Simulation summary

Calculations on Rb2SrSn2Se4 (space group C2/m) with DFT (PBEsol) yield an elastic Debye temperature of 159.4 K.

With r2SCAN+D3(BJ)-ATM, we obtain for the (112̄0) surface of potassium sodium mercury arsenide (K₂Na₂HgAs₂) (space group R3̄m, rhombohedral) (10.6 Å thick) a calculated smallest direct gap of 0.984 eV.

Calculations on ordered HgS₀.₄Se₀.₄Te₀.₂(100) (space group I4̄m2, tetragonal) (8.7 Å thick) with r2SCAN meta-GGA yield an ionization potential of 5.4 eV.

With DFT (PBEsol), we obtain for intermetallic La₄Sc(101) (space group I4/mmm, tetragonal) (3.6 Å thick) a work function of 3.0 eV.

Calculations on intermetallic VPt₃ (space group P6₃/mmc, hexagonal) with DFT (PBEsol) yield a magnetic moment of 0.0 μB/atom. In experiments on VPt3 (Cu3Au type, Pm-3m), the saturation moment per atom is 0.0253 μB (atomically ordered).

Calculations on intermetallic Y₂IrNi(100) (space group P2₁/m, monoclinic) (15.6 Å thick) with HSE06 hybrid DFT (remark: doubtful: it includes the strain energy of another functional's geometry) yield a surface energy of 1.0 J/m2.

With r2SCAN meta-GGA, we obtain for intermetallic Ba₂Ag₂Sn (space group C2/c, monoclinic) a volume of 31 Å³/atom.

Calculations on the (100) surface of niobium nitride (Nb₃N) (space group Pnma, orthorhombic) (8.2 Å thick) with vdW-DF-cx yield a density of states within about 0.2 eV of the Fermi level of 0.658 states/eV per atom.

Calculations on CsNaPH(112̄0) (space group P3m1, trigonal) (20.3 Å thick) with HISS yield a calculated band gap of 1.8 eV.

Calculations on ordered Sr₀.₅Ca₀.₅AuGa(112̄0) (space group P3̄m1, trigonal) (9.1 Å thick) with HSE06 hybrid DFT (remark: doubtful: it includes the strain energy of another functional's geometry) yield a surface energy of 0.9 J/m2.

Calculations on Cd₆Zn₆S₉Te₂Se (space group P31m, trigonal) with rev-vdW-DF2 yield an electron effective mass of 0.11 m_e.

With DFT (PBEsol), we obtain for BiAl3O6 (space group C2) a static dielectric constant of 8.

Calculations on ordered Zr₀.₇₅Ti₀.₂₅Pd₃ (space group P3̄m1, trigonal) with r2SCAN+SOC yield a volume of 16 Å³/atom.

Calculations on ordered Cd₀.₅Zn₀.₅S(110) (space group Pmn2₁, orthorhombic) (13.7 Å thick) with DFT (PBEsol) yield an electron affinity of 4.2 eV.

Calculations on a Ti substitutional on Sc (Ti(Sc)) (site 3 of 4) in yttrium scandium indium nitride (YSc₄InN₆) (space group P3m1, trigonal) (1/12 substitution) with r2SCAN meta-GGA yield a substitution energy of 0.6 eV.

With HSE06 hybrid DFT, we obtain for intermetallic IrNi₂(001) (space group I4/mmm, tetragonal) (5.1 Å thick) a calculated band gap of 0.0 eV.

With r2SCAN meta-GGA, we obtain for a Mo substitutional on Nb (Mo(Nb)) (site 2 of 3) in ordered Ta₀.₂₅Nb₀.₇₅N (space group Amm2, orthorhombic) (1/9 substitution) a lattice constant a of 2.943 Å, a lattice constant b of 5.742 Å, a lattice constant c of 10.19 Å, a mean distance from the doped site to its 6 nearest neighbours of 2.216 Å and a change in volume per atom of -0.687 %.

With LDA+U, we obtain for a Zn substitutional on Au (Zn(Au)) in gold copper fluoride (AuCuF₆) (space group R3̄, rhombohedral) (1/4 substitution) a calculated gap between filled and empty levels of 0.000 eV.

Calculations on the (10-10) surface of Cd3S2Te (space group P63mc) (11.1 Å film) with DFT (PBEsol) yield a calculated smallest direct gap of 0.720 eV.

With r2SCAN meta-GGA, we obtain for a Sc substitutional on Y (Sc(Y)) in intermetallic YNiAl₅ (space group P4/mmm, tetragonal) (1/4 substitution) a density of states within about 0.4 eV of the Fermi level of 0.303 states/eV per atom.

Calculations on AgBiOSe (space group P4/nmm, tetragonal) with DFT (PBEsol) yield an elastic Debye temperature of 252.3 K.

With r2SCAN meta-GGA, we obtain for intermetallic Ca₅Pd₄Ag(101) (space group P4/mmm, tetragonal) (13.7 Å thick) a work function of 3.4 eV.

Calculations on ordered Hg₀.₅Zn₀.₅Se₀.₅Te₀.₅(110) (space group Pmn2₁, orthorhombic) (7.7 Å thick) with DFT (PBEsol) yield an electron affinity of 4.2 eV.

With r2SCAN meta-GGA, we obtain for Y4SnPTe2 (space group P2/m) a density of states within about 0.4 eV of the Fermi level of 0.292 states/eV per atom.